Simulation summary

Compound; Space group; Case; Theory; Remark; ²⁹Si isotropic hyperfine coupling constant [MHz]; Axial component b of the ²⁹Si hyperfine tensor (A∥ = a + 2b) [MHz]
Si; -; B–Fe complex (B_{Si}–Fe_{i}), charge +1, spin 2, about Cs symmetry, nucleus: Si with 4 Si at 2.36 to 2.42 Å and 1 Fe at 2.74 Å, 2.74 Å from the atom with the most spin; DD-PBE0 on HSE06 geometries; the isotropic part lacks core polarization; -5.55; -1.04
4H-SiC; P63mc; F on C's site next to P on Si's site, 4H polytype, charge +1, spin 1/2, on the hexagonal site of Si and the quasi-cubic site of C, about C1 symmetry, nucleus: Si with 3 C at 1.86 to 1.88 Å, with the most spin; r²SCAN on HSE06 geometries; the isotropic part lacks core polarization; -465; -59.8